DFT results

A15 Mo3Si [Pm-3n]; r²SCAN+rVV10 (remark: doubtful); DOS within ~0.2 eV of EF 0.466 states/eV per atom
monoclinic WP₂ [C2/m], +3% [100] uniaxial strain, lateral dimensions fixed; DFT (r2SCAN); DOS within ~0.2 eV of EF 0.291 states/eV per atom; strain-induced change in total energy 16.84 meV atom⁻¹; uniaxial stress (tension positive) 11.64 GPa
orthorhombic YAl [Cmcm]; DFT (PBEsol); DOS within ~0.2 eV of EF 1.165 states/eV per atom; Fermi-surface average of vF 2.633 10⁵ m/s; orientationally averaged unscreened plasma frequency 3.846 eV; direction-averaged resistivity scaling figure of merit (ρ0λ) 13.25 10⁻¹⁶ Ω m²
cubic Nb₂Ru₆B [Fm3̄m]; HSE12; DOS within ~0.2 eV of EF 0.179 states/eV per atom
orthorhombic Ta₃Mo [Immm]; hybrid DFT (HSE06); DOS within ~0.2 eV of EF 0.757 states/eV per atom; Fermi-surface average of vF 5.688 10⁵ m/s
tetragonal CoNi₂Ga [P4/mmm]; hybrid DFT (HSE06); DOS within ~0.2 eV of EF 0.322 states/eV per atom; DOS spin polarization near EF -17.96 %; largest atomic spin magnetic moment 2.065 μ_B
cubic Co₄Ti₃Mn [Im3̄m]; r²SCAN+rVV10; DOS within ~0.2 eV of EF 0.584 states/eV per atom; DOS spin polarization near EF 75.81 %; largest atomic spin magnetic moment 3.466 μ_B
LaCo2B2 [I4/mmm], -3% biaxial strain in the (001) plane; DFT (r2SCAN); DOS within ~0.2 eV of EF 0.453 states/eV per atom; orientationally averaged unscreened plasma frequency 3.950 eV; unscreened plasma energy in the basal plane 3.784 eV; intraband plasma energy for polarisation parallel to the c axis 4.263 eV; direction-averaged resistivity scaling figure of merit (ρ0λ) 13.40 10⁻¹⁶ Ω m²; in-plane ρλ product 14.16 10⁻¹⁶ Ω m²
monoclinic Nb₄Ni [C2/m], keeping the Nb₄Pd lattice; DFT (PBEsol); DOS within ~0.2 eV of EF 1.007 states/eV per atom
cubic ZrNi₄Ag [F4̄3m], (001) biaxial strain, ε = +2.4%; DFT (r2SCAN); DOS within ~0.2 eV of EF 0.638 states/eV per atom; orientationally averaged unscreened plasma frequency 3.596 eV; unscreened plasma energy in the basal plane 3.535 eV; intraband plasma energy for polarisation parallel to the c axis 3.716 eV; direction-averaged resistivity scaling figure of merit (ρ0λ) 12.67 10⁻¹⁶ Ω m²; in-plane ρλ product 13.04 10⁻¹⁶ Ω m²
orthorhombic TaAl [Cmmm]; DFT (PBEsol); DOS within ~0.2 eV of EF 0.362 states/eV per atom; Fermi-surface average of vF 5.789 10⁵ m/s; Hill shear modulus 69.79 GPa; VRH Young's modulus 183.7 GPa; ν (Hill average) 0.316; polycrystalline longitudinal sound velocity 4.962 km s⁻¹
tetragonal Mg₂ScSn [P4/mmm]; SOGGA; DOS within ~0.2 eV of EF 0.371 states/eV per atom; Fermi-surface average of vF 6.469 10⁵ m/s; Hill shear modulus 46.23 GPa; VRH Young's modulus 111.0 GPa; single-crystal elastic constant C11 111.5 GPa; single-crystal elastic constant C12 52.18 GPa